When Al1 Cu1 Mg8 Te16 Zn6 (I-42m) is calculated with r²SCAN, the heat of formation is -0.77 eV per atom.
When Ba2 Fe13 Y8 (P-3m1) is calculated with r²SCAN, the heat of formation is 0.10 eV per atom.